gaseous [(InBr3)2]⁺ (doublet, rearranged, cation of: indium tribromide dimer) was studied in ωB97X-D3(BJ), where its minimum Hirshfeld spin population on any Br atom equals 0.00 and its maximum Hirshfeld atomic spin population for Br equals 0.55.
Within ωB97X-D3(BJ), gaseous FeOBr2⁺ (sextet, rearranged, cation of: dibromooxoiron) is found to have a minimum Hirshfeld spin population on any Br atom of 0.23 and a maximum Hirshfeld atomic spin population for Br of 0.42.